According to DFT-PBEsol, BaSb2 in P6/mmm has a density of 6.090 g/cm³, a mean distance to the nearest neighbour of 3.215 Å, a lattice constant a of 5.117 Å, a lattice constant c of 4.579 Å and a mean distance from the Sb site to its 3 nearest neighbours of 2.954 Å.

At the DFT (LDA) level, SrCaHf2O6 in P4/mmm shows a mean electron effective mass of 0.47 electron masses.